[DFT-HSE06] CuTaN2 (P4/mmm): DOS near EF (about ±0.2 eV) = 0.253 states/eV per atom, average electron speed at the Fermi level = 7.617 10⁵ m/s
[rVV10] AsSbOS2 (No. 129): DOS near EF (about ±0.2 eV) = 0.043 states/eV per atom
[DFT-r2SCAN] Rb2AlF6 (P-3m1): DOS near EF (about ±0.2 eV) = 1.623 states/eV per atom, modulus of rigidity (Hill average) = 14.33 GPa, Young's modulus E in the Hill approximation = 37.41 GPa, single-crystal elastic constant C11 = 57.25 GPa, single-crystal elastic constant C12 = 24.32 GPa, single-crystal elastic constant C13 = 21.91 GPa
[DFT-HSE06] GaCuRu (No. 129): DOS near EF (about ±0.2 eV) = 0.477 states/eV per atom
[SOGGA] GaPd7 (No. 225), keeping the Pd7Sn lattice: DOS near EF (about ±0.2 eV) = 1.404 states/eV per atom
[LDA (VWN)+SOC] 2H-NbS2, (0001) biaxial strain, ε = -2.4%: DOS near EF (about ±0.2 eV) = 0.832 states/eV per atom
[r²SCAN+rVV10] Sc4S3 (No. 166): DOS near EF (about ±0.2 eV) = 0.547 states/eV per atom
[DFT (LDA)] Zr2HfN (No. 5), +1% uniaxial strain parallel to [100]: DOS near EF (about ±0.2 eV) = 0.624 states/eV per atom
[DFT-PBEsol] SrMg2InZn (I4mm), on the lattice of SrMg2InSn: DOS near EF (about ±0.2 eV) = 0.641 states/eV per atom, free-carrier plasma energy averaged over all directions = 5.732 eV, unscreened plasma energy in the basal plane = 5.649 eV, c-axis Drude plasma frequency = 5.895 eV, bulk resistivity × MFP, directional mean = 10.92 10⁻¹⁶ Ω m², ab-plane ρ × λ = 10.44 10⁻¹⁶ Ω m²
[DFT-r2SCAN] Pt2TaSSe5 (No. 156): DOS near EF (about ±0.2 eV) = 0.241 states/eV per atom
[GAM] TiNb2CN2 (I4/mmm): DOS near EF (about ±0.2 eV) = 0.323 states/eV per atom
[DFT (LDA)] Nb2ScB6 (No. 191): DOS near EF (about ±0.2 eV) = 0.203 states/eV per atom
[vdW-DF-cx] Al2CuNiCo (No. 156), sheared by +3% between the [0001] and [1-100] axes: DOS near EF (about ±0.2 eV) = 0.572 states/eV per atom, strain energy per atom = 1.778 meV/atom, σ_shear = 1.455 GPa
[DFT-r2SCAN] Mg2SrSi2 (No. 139), keeping the BaMg2Si2 lattice: DOS near EF (about ±0.2 eV) = 0.205 states/eV per atom, unscreened plasma energy in the basal plane = 2.417 eV, c-axis Drude plasma frequency = 2.590 eV, ab-plane ρ × λ = 45.76 10⁻¹⁶ Ω m²
[vdW-DF-cx] AgGaTe2 (R3m): DOS near EF (about ±0.2 eV) = 0.257 states/eV per atom, average electron speed at the Fermi level = 3.529 10⁵ m/s
[DFT-HSE06] YScC (P2/m): DOS near EF (about ±0.2 eV) = 0.451 states/eV per atom, modulus of rigidity (Hill average) = 41.33 GPa, Young's modulus E in the Hill approximation = 105.2 GPa, isotropic Poisson ratio (VRH) = 0.273, aggregate compressional wave velocity VP = 5.773 km/s, polycrystalline transverse sound velocity = 3.225 km/s